Computed values

* CoYGe2 [Cmcm]: RPBE (remark: not checked against measurements) a-axis Drude plasma energy squared 22.0 eV², square of the intraband plasma energy along the b axis 7.23 eV², ħ²ω_p² (Drude, E ∥ c) 29.1 eV²